DFT results

Mn3C (#62) | GGA-PBEsol | index of refraction n for 589 nm light: 3.863 | index of refraction n for 193 nm light: 1.525
YCuAl4Ge2 (R-3m) | GGA-PBEsol | K0: 88 GPa